Computed values

According to rev-vdW-DF2, CH2C(O)CC(CH)O adsorbed on Ir(211) has a shortest C-Ir distance (adsorbate C, surface Ir) of 2.05 Å, a shortest O-Ir distance (adsorbate O, surface Ir) of 2.10 Å, a r_max(C–C), adsorbate-internal bonds of 1.51 Å and a d_max(C-O) within the adsorbate of 1.28 Å.